Calculated properties

Compound	Symmetry	Theory	Result
Na₂BaGe₄	I-42m, tetragonal	r²SCAN	ρ_calc 4.01 g/cm³; energy relative to the most stable decomposition products 101 meV per atom; cohesive energy 3.11 eV per atom
Na₄SrP₂	R-3m, rhombohedral	LAK	average volume per atom 23.5 Å3/atom
CsLaTe₂	R-3m, rhombohedral	GGA-PBE	ρ_calc 4.96 g/cm³; cohesive energy 3.95 eV per atom
LaScTa2N5	Cmcm	GGA-PBE	shear modulus of elasticity 131.6 GPa; E 328 GPa